First-principles data

We ran r²SCAN ΔSCF on r²SCAN+rVV10 geometries on a surface Rh atom (bonded to 9 Rh, and to O of the adsorbate; 0.1 Å above the adsorbate-free surface's top heavy atom) beside intact adsorbed iPrOH on clean (111) surface of rhodium (surface coverage 1.01 nm⁻²) and found that its Fermi-referenced Rh 3d5/2 XPS binding energy calibrated to a single measured peak is 307.03 eV, its ΔBE(Rh 3d5/2) vs. the substrate peak is -0.19 eV, its Rh 3d5/2 BE shift from the substrate line (initial-state part only) is -0.25 eV and its Rh 3d5/2 XPS shift due to final-state effects, measured from the substrate's own peak is 0.06 eV.
We ran r2SCAN on a vacancy–B defect pair (V_Al–B_Al) in wurtzite aluminum nitride (charge state -3) and found that its Bader charge on a single N atom at 1.1 Å from the defect centre is -2.29 e, its N Bader charge averaged over 2 atoms located 2.3 Å from the center of the defect is -2.32 e, its Al Bader charge averaged over 2 atoms located 2.5 Å from the center of the defect is 2.40 e, its Al Bader charge averaged over 2 atoms located 2.6 Å from the center of the defect is 2.39 e, its Bader charge on a single N atom at 2.6 Å from the defect centre is -2.32 e and its Bader charge on a single N atom at 2.8 Å from the defect centre is -2.35 e.
When rock salt Al0.67Sc0.33N with Mg on 18.8% of the cation sites and compensating vacancies on 6.25% of the N sites (stress-free, one quasi-random Al23Sc16Mg9N45 cell) is calculated with r²SCAN+rVV10, the ECN of N is 5.4 and the mean N bond length is 2.094 Å.
We ran transition-state theory on r²SCAN+rVV10 on the reaction Si-H* + Hf(NMe2)4 → Si-Hf(NMe2)3* + HNMe2 (Hf(NMe2)4 = tetrakis(dimethylamido)hafnium) at a full inhibitor layer of butylphosphonic acid (bound by BuPO3H2 + H* → PC4H10O3* + H2; 5.1 per nm²), less one molecule per cell, on Si(100)-(2×1), with one H on each dimer atom (1.18 nm² cell, gas at 10 Pa) (remark: not checked against measurements; a structure isn't fully relaxed; a surface atom is drawn up, over an unknown barrier; from a constrained structure, not a true saddle; its electronic state is in doubt; other bonds change too; the final products' energy is unknown; with estimated vibrations) and found that its log10 of the site-normalized net reaction rate in s⁻¹ at 150 °C, with competing channels neglected is -84.4, its log10 of the site-normalized net reaction rate in s⁻¹ at 250 °C, with competing channels neglected is -69.4 and its log10 of the site-normalized net reaction rate in s⁻¹ at 350 °C, with competing channels neglected is -59.2.
We ran HSE06 ΔSCF on r²SCAN+rVV10 geometries on an O atom (in a molecule with no bond to the surface; bonded to H and C; donating an H bond to O) of intact adsorbed HCOOH on amorphous SiO2 with 4.1 OH groups/nm² (surface coverage 0.69 nm⁻²) (remark: not checked against measurements; one small patch, and a learned potential made the glass; the surface is metastable, as it has a lower form) and found that its O 1s CLS vs. gaseous HCOOH (O site bonded to H and C) is -0.68 eV.
We ran r²SCAN with semicore states on a Ga atom (bonded to 5 O at 1.89 to 1.97 Å) (the higher in coupling of 2 such) in amorphous gallium zinc oxide with an atomic Ga:Zn ratio of 5:1 (pristine, quenched model 1) (remark: such values missed their lab check; a learned potential made the glass) and found that its gallium-71 quadrupolar coupling C_Q is 14.7 MHz.
We ran r²SCAN on r²SCAN+rVV10 geometries on a Cl atom (bonded to Mo, and to Ga of the surface; accepting an H bond from O) of intact adsorbed MoO2Cl2 on amorphous InGaZnO4 with 6.9 OH groups/nm² (surface coverage 0.86 nm⁻²) (remark: one small patch, and a learned potential made the glass; the surface is metastable, as it has a lower form; partly dissociated, with a bond stretched by over 18%; at best metastable, as a reacted form is lower; a bond of the surface opens) and found that its ground-state partial charge on Cl from Bader analysis is -0.67 e, its Bader charge on Cl in the core-hole state, including the charge of the hole is 0.03 e and its number of electrons gained by the adsorbate on core-hole formation from Bader analysis, which overestimates the charge transfer is 0.24.
We ran r²SCAN+rVV10 on a two-dimensional NbOCl2 monolayer with the NbOI2-type lattice (biaxially strained by +4%, initialized in a polar state and then relaxed) (remark: not checked against measurements) and found that its 2D stress along the metal-oxygen chain axis (positive if tensile) is 3.39 N/m and its 2D stress along the halogen-bridged axis (positive if tensile) is 2.92 N/m.
When an O atom (bonded to 1 In, 2 Ga and 1 Zn; 2.80 Å from the defect) at interstitial H (charge -1; as H on metal; nearest metals Ga at 1.6 Å, Zn at 2.1 Å, Ga at 2.7 Å, Ga at 3.1 Å and Ga at 3.2 Å) in amorphous oxide with a metal composition of In:Ga:Zn = 1:2:1 is calculated with r2SCAN (remark: such values missed their lab check; a learned potential made the glass; usually not the lowest form at this charge; includes a lasting rearrangement of the glass), the ¹⁷O QCC (C_Q) is -2.58 MHz and the quadrupolar asymmetry parameter η_Q is 0.64.
When oxygen-vacancy–hydrogen complex near the interface of an amorphous HfO2 film on amorphous In3GaZn2O8 (in the amorphous HfO2, 0.1 Å away from interface 1) is calculated with r2SCAN (remark: one site in one model; a lower structure may be missing; the passivant doesn't stay bonded at the defect; includes a wider rearrangement of the stack; not checked against measurements), the reaction energy of passivation with H2 as the atomic reservoir, E_F at midgap of amorphous In3GaZn2O8 (negative if exothermic) is -1.72 eV.
We ran r²SCAN+rVV10//rev-vdW-DF2 on solid Mo(C8H11N)(CO)3 (C8H11N has SMILES CN(C)c1ccccc1) (hypothetical P-1 molecular crystal with 4 formula units in the primitive cell, packing taken from the Cr analog) (remark: the same calculation in rev-vdW-DF2 missed its lab check on differences between like compounds) and found that its static-lattice sublimation energy is 135.9 kJ/mol and its Δ_subH at 298 K (approximated by static Δ_subE − 2RT) is 130.9 kJ/mol.
When the gas-phase reaction Si(OMe)3(O2CH) → SiH(OMe)3 + CO2 is calculated with transition-state theory on ωB97M-V//PBE0-D3(BJ) (remark: not checked against measurements), the log10 k∞ (s⁻¹) at 200 °C is -13.1, the log10 k∞ (s⁻¹) at 300 °C is -8.6 and the log10 k∞ (s⁻¹) at 400 °C is -5.4.